{"formula": "Sb(C₂H₃O₂)(OH)₃⁻ (aq)", "case": "seesaw, singlet, ligand bound by 1 carboxyl O; ligand, in any protonation state: acetate", "xc": "B3LYP-D4/C-PCM with no outer waters", "O-H bond length of the most positive H [Å]": 0.972, "zero-point energy [kJ/mol]": 232.9, "coordination number of Sb": 4}
{"formula": "the aqueous cleavage of the Nb-O bond of NbO(OH)2-ONbO(OH)2 (a cluster model of Nb2O5) by HCl", "case": "3 further explicit waters, etchant at 1 mol/L, its parts already together, a path on which the metal first binds the new group", "xc": "ωB97M-V/SMD//B3LYP-D4", "remark": "this method missed its lab check; the change with temperature is unreliable; the metal has fewer neighbors than in many solids, so may react far more easily than its film; the metal may hold too few waters; ωB97M-V's barriers on metals are below measured ones; forms with a further bridge, which can be much lower, were left out", "Gibbs energy barrier at 80 °C (largest rise from the reactants or any minimum reached first) [kJ/mol]": 59.8, "log10 of the Eyring rate per bond in s⁻¹ (80 °C, 1 mol/L of preassociated etchant)": 4.0}
{"formula": "h-BN", "case": "Hᵢ–Hᵢ, at the measured lattice, charge +1, spin 1/2, about Cs symmetry, nucleus: B with 3 N at 1.44 to 1.45 Å, 3.03 Å from the atom with the most spin, mean of 2 alike", "xc": "r2SCAN on HSE06 geometries", "remark": "this charge is never the stable one", "quadrupole coupling eQVzz/h of ¹¹B [MHz]": 3.69, "net spin on the atom (in its Voronoi cell) [electrons]": 0.002}
{"formula": "SiCl₂ on Si-terminated CoSi₂(111)", "xc": "detailed balance with unit sticking on RPBE//rev-vdW-DF2", "remark": "the same calculation in rev-vdW-DF2 missed its lab check on binding energies", "log10 of the desorption rate constant in s⁻¹ (200 °C)": 0.9, "log10 of the desorption rate constant in s⁻¹ (300 °C)": 3.6, "log10 of the desorption rate constant in s⁻¹ (400 °C)": 5.5}